Computed values

r²SCAN gives In$_4$YLa$_5$ (space group P4/mmm) a Drude plasma energy ħΩ_p of 2.48 eV, an RMS Fermi velocity of 3.18 ×10⁵ m/s, a ρλ of 30.4 ×10⁻¹⁶ Ω m², an ω$_p$,min of 1.22 eV, a highest plasma frequency ω$_p$ in any direction of 2.91 eV and a ρ$_{0λ}$ along the best axis of 22.2 ×10⁻¹⁶ Ω m². r2SCAN+U predicts that NpKF$_6$ (space group R$\bar{3}$m) has an E$_{form}$ of -3.45 eV/atom. r2SCAN+rVV10 predicts that TcAgKCl$_6$ (space group P$\bar{3}$1c) has an electron effective mass m* of 9.80 m_e. r2SCAN+rVV10 gives Ge$_2$SiAs$_3$ (space group C2/m) an electron effective mass m* of 0.45 m_e. r2SCAN+rVV10 predicts that In$_2$Mg$_2$Se$_4$S (space group P$\bar{3}$m1) has an electron effective mass m* of 0.17 m_e. r²SCAN predicts that CuZrHfMg (space group P4mm) has a real permittivity ε′ at 633 nm of -4.4 and an imaginary dielectric function ε$_2$(633 nm) of 26. r²SCAN gives RbCdSbF6 (space group P3) a non-SOC r2SCAN band gap of 4.38 eV. r2SCAN+rVV10 predicts that PaK$_5$Se$_5$ (space group C2/m) has a cell volume per atom of 34.5 Å^3/atom. r²SCAN gives AuBa$_4$ (space group I4$_1$/amd) a Drude plasma energy ħΩ_p of 1.32 eV, an RMS Fermi velocity of 1.74 ×10⁵ m/s, a ρλ of 54.0 ×10⁻¹⁶ Ω m², an ω$_p$,min of 1.27 eV, a highest plasma frequency ω$_p$ in any direction of 1.42 eV and a ρ$_{0λ}$ along the best axis of 50.4 ×10⁻¹⁶ Ω m². r²SCAN predicts that Ga$_2$ZnPdSr (space group I$\bar{4}$m2) has a volume-specific absorption cross-section σ$_{abs}$/V of a small sphere in H₂O (400–700 nm) of 27 μm²/μm³ and a volume-specific absorption cross-section σ$_{abs}$/V of a small sphere in H₂O (700–1350 nm) of 5.6 μm²/μm³. r²SCAN predicts that PtRh$_2$RuLa$_8$ (space group P2/m) has a ⟨q$_{Bader}$⟩(La) of 1.05 e, a ⟨q$_{Bader}$⟩(Ru) of -2.10 e, a ⟨q$_{Bader}$⟩(Rh) of -2.07 e and a ⟨q$_{Bader}$⟩(Pt) of -2.16 e. r²SCAN gives CaIrAl5 (space group P4/mmm) an elastic stiffness C11 of 204 GPa, an elastic stiffness C12 of 28.5 GPa, an elastic stiffness C13 of 52.1 GPa, an elastic stiffness C33 of 160 GPa, an elastic stiffness C44 of 80.9 GPa and an elastic stiffness C66 of 46.5 GPa.